Simulation summary

Task: estimate the DFT (r2SCAN) result for potassium tungstate (C2/m).
Answer: mean longitudinal optical phonon energy ħω_LO 29 meV

Q: What does DFT (r2SCAN) give for Rb2Si4O9 (P6_3/m)?
A: The mean longitudinal optical phonon energy ħω_LO is 70 meV.